Simulation summary

At the r2SCAN+rVV10 level, the Ni(001)/rock salt-structured LiCl(001) interface shows an interface distance d_int of 2.35 Å.